| Crystal | Space group | System | Method | Remark | Result |
|---|---|---|---|---|---|
| clean (10-10) surface of GaN | - | surface Ga atom (bonded to 3 N, and to C of the adsorbate; 0.1 Å above the adsorbate-free surface's top heavy atom) beside intact adsorbed Pt(MeCp)Me3, coverage 1.01 per nm² | PBEsol ΔSCF on r2SCAN+rVV10 geometries | its lab check passed, but had no case like this; partly dissociated, with a bond stretched by over 18%; its calibration, in a metal, may not carry over; at best metastable, as a reacted form is lower | core-level Ga 2p3/2 binding energy (from the vacuum level of the adsorbate-free surface, calibrated to one measured line) 1121.31 eV |
| antipolar orthorhombic (Pbca) Hf0.75Zr0.25O2 with La on 12.5% of the cation sites and compensating vacancies on 3.12% of the O sites | - | stress-free, one quasi-random Hf21Zr7La4O62 cell | HSE06 on r2SCAN+rVV10 geometries | not checked against measurements | highest filled level relative to the polar Pca21 phase's (aligned at the anions) -0.07 eV; lowest empty level relative to the polar Pca21 phase's (aligned at the anions) -0.14 eV |
| amorphous indium gallium zinc oxide with an atomic ratio of In:Ga:Zn = 1:2:1 | - | Ga atom (bonded to 4 O at 1.84 to 1.91 Å) (the higher in coupling of 2 such), defect-free, quenched sample 6 | HSE06 on r2SCAN geometries | such values missed their lab check; a learned potential made the glass | quadrupole coupling C_Q of ⁷¹Ga 34.3 MHz |
| H interstitial near the Al2O3/4H-SiC(0001) interface | - | 4.6 Å into the amorphous Al2O3 from interface 2, the C face, (000-1), of 4H-SiC against Al2O3, bonded to 1 O at charge +1, bonded to 1 O at charge -1 | HSE | one site in one model | net spin moment (charge state +1) 0.00 μB; length of the H atom's shortest bond, to O (charge state +1) 0.964 Å; intrinsic atomic orbital (IAO) charge of the H atom (charge state +1) 0.38 e |
| anatase-type TiO2 with Ti-site co-doping by 1 Y and 1 V per 16 formula units | - | lowest arrangement found, stress-free | LDA | the same calculation in r2SCAN+rVV10 missed its lab check; the rutile cell can't hold a distortion that may lower it; these methods wrongly put other TiO2 phases below rutile | energy relative to the rutile phase -19.5 meV per formula unit |
| SiH2I2 adsorbed on (111)-oriented, Ni/Si-terminated NiSi after predeposition of 7.8 Ni atoms per nm² | - | 1.16 nm² cell | r2SCAN+rVV10//rev-vdW-DF2 | the same calculation in rev-vdW-DF2 missed its lab check on clean surfaces; the surface itself rearranges; an adsorbate has partly split; an adsorbed state may be short-lived; it may split as it lands | adsorption energy (negative if bound) -4.22 eV |
| CH2 adsorbed on Al/Ru-terminated RuAl(110) | - | - | r2SCAN+rVV10//rev-vdW-DF2 | the same calculation in rev-vdW-DF2 missed its lab check; the slab's lower magnetic state isn't used | formation energy (against CH4(g) and H2(g)) 0.61 eV |
| (101)-oriented alpha-cristobalite SiO2 with 4.9 Q3 Si-OH surface sites per nm² | - | band of the bend of OH bonded to Si (the higher in wavenumber of 2 such; one mode per cell) at the reacting site after the step O-H* + SiMe3(NEt2) → O-SiMe2(NEt2)* + CH4, 1.6 nm² cell | r2SCAN+rVV10 | not checked against measurements; the product may have lower forms | infrared intensity (per cell, field normal to the surface) 59 km/mol |
| (2×1) Ge(001) with Cl termination everywhere else | - | band of the antisymmetric deformation of SiH3 bonded to Ge (2 modes per cell) at the reacting site after the step SiH4(g) → SiH3* + H* (at the two atoms of one dimer (bare Ge and bare Ge)), 2.6 nm² cell | r2SCAN+rVV10 | not checked against measurements; the product may have lower forms | infrared intensity (per cell, field normal to the surface) 2.4 km/mol |
| amorphous indium gallium zinc oxide with an atomic ratio of In:Ga:Zn = 4:2:3 | - | O atom (bonded to 2 In and 2 Ga; to 1 In and 2 Ga without the defect; 3.84 Å from the defect) at an O vacancy (charge 0; the missing O was bonded to 2 In and 1 Zn; nearest metals In at 1.8 Å, Zn at 2.0 Å, In at 2.1 Å, In at 3.5 Å and Ga at 3.5 Å) | LAK on r2SCAN geometries | such values missed their lab check; a learned potential made the glass | quadrupole coupling C_Q of ¹⁷O 2.98 MHz |
| β-Si3N4 | - | C at an interstitial site (C(i)), charge -2, no free-carrier scattering, averaged over directions | PBEsol (partly with r2SCAN force constants) + T-matrix and Boltzmann transport | the same calculation in r2SCAN missed its lab check on dopants that give free carriers; the defect's scattering is probably a little low; this method makes the pure crystal's conductivity far too high; a defect's relative effect may be much too large | threshold defect concentration (lowering the lattice thermal conductivity at 300 K by 10%) 6.5e+18 cm⁻³; threshold defect concentration (lowering the lattice thermal conductivity at 300 K by 50%) 7.8e+19 cm⁻³ |
| reaction Ni(CH2CHCH2)(Cp)* → Ni(CH2CCH2)(Cp)* + H* on Ni-terminated δ-Ni2Si(100) (axes b < a < c) precovered with 7.6 H per nm² | - | 1.05 nm² cell | optB88-vdW//rev-vdW-DF2 | the same calculation in rev-vdW-DF2 missed its lab check on clean surfaces' barriers; the layer rearranges into a higher form than its reference, and a lower one may exist; an adsorbate's ring lies on the surface, and has nearly left its metal; the surface itself rearranges; only an estimate, as no saddle converged | activation barrier from the adsorbed reactant 0.99 eV |
| TiSi2 | Cmcm | He trapped at a vacancy of Si, the lowest of the inequivalent Si sites, He next to 6 Ti and 6 Si, including the vacancy's formation, He taken from He gas, removed Si referred to the pure element | r²SCAN | not checked against measurements | solution energy (without zero-point energy) 2.42 eV; solution energy (with zero-point energy) 2.50 eV |
| amorphous In-Zn-O with In:Zn = 2:1 | - | In atom (bonded to 6 O; 3.32 Å from the defect) at interstitial H (charge -1; as H on metal; nearest metals Zn at 1.7 Å, In at 1.9 Å, In at 2.7 Å, In at 3.1 Å and In at 3.2 Å) | LAK on r2SCAN geometries | such values missed their lab check, which had only other elements; a learned potential made the glass; usually not the lowest form at this charge | quadrupole coupling C_Q of ¹¹⁵In 247 MHz |
| SiH2Cl2/NbSi2(10-12) (Si-terminated, Si precoverage 13.7 nm⁻²) | - | 1.53 nm² cell | r2SCAN+rVV10//rev-vdW-DF2 | the same calculation in rev-vdW-DF2 missed its lab check on clean surfaces; an adsorbed state may be short-lived; the layer has a lower arrangement that the search missed; it binds differently on the clean surface | change in adsorption energy from the clean surface (positive if weaker) 0.50 eV |
| single W adatom on 1 ML pseudomorphic Cu/Rh(111) | - | - | r2SCAN+rVV10 | not checked against measurements; the adatom is metastable, as it's lower once it enters or rearranges the surface; it may sink or react before it hops; it's partly embedded in the top layer; the slab's magnetism may be an artefact; the added element's arrangement is assumed | hopping diffusion barrier in the easiest direction 1.577 eV; barrier for exchange with a surface atom 0.083 eV |
| WSe2 | - | tungsten recoil atom, 2H polytype, bonded to 6 Se, 150-atom cell at 0 K, at r2SCAN+rVV10's lattice, kicked about 3° off [-1010], 38° from pointing at a bonded neighbour, on a line that passes 1.6 Å from the W atom 2.9 Å ahead, one trajectory after a recoil of 42.8 eV | r2SCAN molecular dynamics | - | time of the highest potential energy 106.1 fs; distance of the struck atom from its site (at the highest potential energy) 3.04 Å; closest Se-Se approach in the cell 2.04 Å; closest Se-W approach in the cell 1.90 Å; closest W-W approach in the cell 1.98 Å |
| reaction Hf(NH3)Cp2Cl* → Hf(NH2)Cp2Cl* + H* on Hf/N-terminated HfN(100) | - | - | r2SCAN+rVV10//rev-vdW-DF2 | this method puts whole depositions too far uphill | reaction energy (each species adsorbed separately) -2.81 eV |
| Mg at the Σ5 (210)[001] symmetric tilt grain boundary in bcc W | - | one solute atom per 0.90 nm² | RPBE | only its sign in r2SCAN was checked against measurements | Rice-Wang change in the work of separation per solute atom (negative if embrittling) (solute at its most stable site on either fracture surface) -1.92 eV |
| Br-covered Ir(100) at a coverage of 10.2 Br atoms/nm², starting from the clean surface | - | 1.18 nm² cell | RPBE//r2SCAN+rVV10 | r2SCAN+rVV10 missed its lab check on level shifts | work function 5.01 eV; change in work function from the unmodified surface -0.39 eV |
| zinc blende GaAs | - | Zr-on-Ga substitution (ZrGa), neutral, 1 unpaired electron | HSE | from a small supercell, whose images affect the defect strongly | on-site force constant of Zr (softest direction) 12.1 eV/Å²; on-site force constant of Zr (intermediate direction) 12.1 eV/Å²; on-site force constant of Zr (stiffest direction) 12.9 eV/Å² |
| amorphous Hf2Si2O5N2 | - | one N2 molecule, at one cell's bottleneck, in a ring of 4 Hf, 2 Si, 1 N and 5 O atoms, centred 1.08 Å from the nearest atom of the undisturbed glass, closest contact N to O 2.35 Å | transition-state theory on r2SCAN+rVV10 | not checked against measurements; a learned potential made the glass; bonds of the glass change; for the intact gas, which may also react with the glass; the barrier is only a lower bound for its path; uncertain by an order of magnitude or more; a real film may be far more permeable | log10 of the permeability in mol/(m s Pa) (that cell's, dilute gas, 25 °C) -79.5; log10 of the permeability in mol/(m s Pa) (that cell's, dilute gas, 200 °C) -55.9; log10 of the permeability in mol/(m s Pa) (that cell's, dilute gas, 400 °C) -43.9; log10 of the permeability in mol/(m s Pa) (that cell's, dilute gas, 900 °C) -31.7 |
| aqueous cleavage of the Si-Si bond of SiHF-Si on an edge of a ten-atom cage cut from silicon and capped with H, as on a (100) face (a cluster model of silicon) by acid hydrolysis with H3O⁺ | - | 3 further explicit waters, etchant at 1 mol/L, associative path | ωB97M-V/SMD//B3LYP-D4 | this method missed its lab check; probably too high, as the hydronium must stay beside the bond | Gibbs energy barrier at 25 °C (largest rise from the reactants or any minimum reached first) 147.3 kJ/mol; log10 of the Eyring rate per bond in s⁻¹ (25 °C, 1 mol/L of etchant) -13.0; log10 of the second-order Eyring rate constant per bond in L mol⁻¹ s⁻¹ (25 °C, dilute limit) -13.0 |
| tetragonal NbAl3 | I4/mmm, No. 139 | Sn-on-Al substitution (SnAl), the lowest of the inequivalent sites, rich limits set by the pure elements or spontaneous vacancies, ignoring other compounds | PBEsol on r2SCAN geometries | not checked against measurements | solution energy (Nb-rich, Sn from bulk Sn) 0.17 eV; solution energy (Al-rich, Sn from bulk Sn) 0.74 eV |
| Si(100)-(2×1), with one NH2 and one H on each dimer, and every NH2 on the same side of the row | - | intact adsorbed AlEt3, coverage 0.85 per nm² | r2SCAN on r2SCAN+rVV10 geometries | - | shift of the vacuum level by the adsorbate (relative to the adsorbate-free surface) 0.70 eV |
| zircon-type HfSiO4 | - | Sb-on-Hf substitution (SbHf), net spin 1 μB at charge -2 and 0 μB at charge -3 | HISS | one charge is never the lowest (negative U); this method missed its lab check | transition level above valence band (-2/-3) 7.45 eV; transition level below conduction band (-2/-3) 0.76 eV |
| amorphous In-Ga-O with In:Ga = 2:1 | - | Ga atom (neighbours O at 1.86, 1.91, 1.91 and 2.00 Å; H at 1.77 Å; nearest metal In at 3.01 Å; 1.77 Å from the defect) at an O vacancy holding two H (charge 0; as two H on metals; the missing O was bonded to 1 In and 2 Ga; nearest metals Ga at 2.0 Å, Ga at 2.1 Å, In at 2.4 Å, In at 2.9 Å and Ga at 3.6 Å) | r²SCAN | such values missed their lab check; a learned potential made the glass; the sign means little, as η is near 1 | quadrupole coupling C_Q of ⁷¹Ga 6.9 MHz; field-gradient asymmetry η 0.94 |
| reaction Al(dmap)I* → Al(dmap)* + I* on Al/Cu-terminated η2-CuAl(001) (axes b < c < a) | - | dmap: 1-dimethylamino-2-propoxide | harmonic transition-state theory on r2SCAN+rVV10//rev-vdW-DF2 | the same calculation in rev-vdW-DF2 missed its lab check on barriers; the saddle has no imaginary mode on a rigid slab | log10 of the forward rate constant in s⁻¹ (200 °C) 9.8; log10 of the forward rate constant in s⁻¹ (300 °C) 10.3; log10 of the forward rate constant in s⁻¹ (400 °C) 10.5 |
| m-phase ZrO2 with P21/c symmetry | - | clamped to the polar phase's (101) plane at +1% biaxial strain, in its own lowest orientation | r2SCAN+rVV10 | - | mean in-plane stress (positive if tensile) 1.0 GPa |
| In substituting for Cu at the (211) twin boundary in θ-CuAl2 | - | one solute atom per 0.74 nm² | r²SCAN | not checked against measurements; a lower, rearranged form isn't counted | Rice-Wang change in the work of separation per solute atom (negative if embrittling) (solute at its most stable site on either fracture surface) -1.83 eV; change in the work of separation per area (solute at its most stable site on either fracture surface) -0.40 J/m²; free-surface segregation energy from a substitutional site in bulk CuAl2 (negative if bound) (solute at its most stable site on either fracture surface) -2.24 eV |
| zinc blende InP | F-43m, No. 216 | P-on-In antisite paired with a S-on-P substitution (PIn–SP), charge +1, atom: P with 3 P at 2.25 Å, part of the defect | HSE06 ΔSCF on r2SCAN geometries | such values missed their lab check, which had only other elements; one k-point can split like atoms by about 0.3 eV | core-level P 2p binding-energy shift (relative to the perfect crystal) 1.89 eV |
| amorphous In-Ga-Zn oxide (In:Ga:Zn = 2:1:3) | - | O atom (bonded to 2 In, 1 Ga and 1 Zn; 2.71 Å from the defect) at an O vacancy holding one H (charge -1; as H on metal; the missing O was bonded to 2 In and 2 Zn; nearest metals Zn at 1.8 Å, Zn at 1.9 Å, In at 2.4 Å, In at 3.1 Å and Zn at 3.5 Å) | r²SCAN | such values missed their lab check; a learned potential made the glass; the structure isn't a minimum in HSE06; it may ionize in a larger cell; metals trap two of the electrons, and in HSE06 such forms are almost never as stable as charge +1 | quadrupole coupling C_Q of ¹⁷O -2.48 MHz; field-gradient asymmetry η 0.50 |